First-principles data

Na2CuSi2O6 (space group #14) / GGA-PBE (remark: doubtful) / hole mass (harmonic mean over directions) 9.335 m_e